## wurtzite aluminium nitride, oxygen–zinc defect pair (O<sub>N</sub>–Zn<sub>Al</sub>), charge +1, spin 1/2, about Cs symmetry, nucleus: N with 3 Al at 1.86 to 1.90 Å and 1 Zn at 1.92 Å, 3.26 Å from the atom with the most spin, mean of 2 alike
r2SCAN on HSE06 geometries results
remark: in a test radical the isotropic part was over 25% off the all-electron value
isotropic ¹⁴N hfcc: 5.38 MHz
¹⁴N anisotropic hyperfine constant b (A∥ = a + 2b): 5.31 MHz